Calculated properties

With r2SCAN, we obtain for ZnSnO3 (space group R32) a compression modulus of 179 GPa.